First-principles data

Crystal; Symmetry; Theory; Result
Sr₂(NO₃)(OH)₃; #189; DFT-r2SCAN; "largest linear electro-optic coefficient 0.08 pm/V; largest EO figure of merit n³r 0.39 pm/V; max. EO figure of merit n³r/ε_r (ε_r parallel to the field) 0.05 pm/V"
Mg₂InPN₄; #31; DFT-r2SCAN; "largest linear electro-optic coefficient 0.72 pm/V; largest EO figure of merit n³r 7.37 pm/V; max. EO figure of merit n³r/ε_r (ε_r parallel to the field) 0.74 pm/V"
Zr₂TiSnO₈; #3; DFT-r2SCAN; "largest linear electro-optic coefficient 6.11 pm/V; largest EO figure of merit n³r 61.3 pm/V; max. EO figure of merit n³r/ε_r (ε_r parallel to the field) 3.21 pm/V"
BaLaAlO4; P212121; DFT-r2SCAN; "largest linear electro-optic coefficient 1.07 pm/V; largest EO figure of merit n³r 8.03 pm/V; max. EO figure of merit n³r/ε_r (ε_r parallel to the field) 0.41 pm/V"
molybdenum(IV) sulfide; #187; r²SCAN and r²SCAN+rVV10; "largest linear electro-optic coefficient 0.03 pm/V; largest EO figure of merit n³r 1.58 pm/V; max. EO figure of merit n³r/ε_r (ε_r parallel to the field) 0.12 pm/V"
Ga₃AlN₄; #6; DFT-r2SCAN; "largest linear electro-optic coefficient 0.86 pm/V; largest EO figure of merit n³r 10.0 pm/V; max. EO figure of merit n³r/ε_r (ε_r parallel to the field) 1.00 pm/V"
GaOF; #92; DFT-r2SCAN; "largest linear electro-optic coefficient 0.13 pm/V; largest EO figure of merit n³r 0.64 pm/V; max. EO figure of merit n³r/ε_r (ε_r parallel to the field) 0.08 pm/V"
Zn5Se4S; R3m; DFT-r2SCAN; "largest linear electro-optic coefficient 2.70 pm/V; largest EO figure of merit n³r 41.6 pm/V; max. EO figure of merit n³r/ε_r (ε_r parallel to the field) 4.48 pm/V"
SrCa(CO₃)₂; #26; DFT-r2SCAN; "largest linear electro-optic coefficient 1.47 pm/V; largest EO figure of merit n³r 6.78 pm/V; max. EO figure of merit n³r/ε_r (ε_r parallel to the field) 1.07 pm/V"
Ca4SbPO; I4mm; DFT-r2SCAN; "largest linear electro-optic coefficient 1.50 pm/V; largest EO figure of merit n³r 28.6 pm/V; max. EO figure of merit n³r/ε_r (ε_r parallel to the field) 1.97 pm/V"
Rb₃BiO₃; #198; DFT-r2SCAN; "largest linear electro-optic coefficient 0.09 pm/V; largest EO figure of merit n³r 0.49 pm/V; max. EO figure of merit n³r/ε_r (ε_r parallel to the field) 0.07 pm/V; optical refractive index 1.751"
SrLaAl₃O₇; #35; DFT-r2SCAN; "largest linear electro-optic coefficient 0.36 pm/V; largest EO figure of merit n³r 1.96 pm/V; max. EO figure of merit n³r/ε_r (ε_r parallel to the field) 0.20 pm/V"
BeSnN2; I-42d; DFT-r2SCAN; "largest linear electro-optic coefficient 1.30 pm/V; largest EO figure of merit n³r 19.6 pm/V; max. EO figure of merit n³r/ε_r (ε_r parallel to the field) 1.72 pm/V"
Sr7CaPt2O12; R32; DFT-r2SCAN; "largest linear electro-optic coefficient 0.42 pm/V; largest EO figure of merit n³r 3.51 pm/V; max. EO figure of merit n³r/ε_r (ε_r parallel to the field) 0.26 pm/V"
YInTe₃; #40; r²SCAN and r²SCAN+rVV10; "largest linear electro-optic coefficient 5.36 pm/V; largest EO figure of merit n³r 136 pm/V; max. EO figure of merit n³r/ε_r (ε_r parallel to the field) 9.48 pm/V"
RbBe₂B₂O₄(BO₃); #31; DFT-r2SCAN; "largest linear electro-optic coefficient 0.62 pm/V; largest EO figure of merit n³r 2.16 pm/V; max. EO figure of merit n³r/ε_r (ε_r parallel to the field) 0.42 pm/V"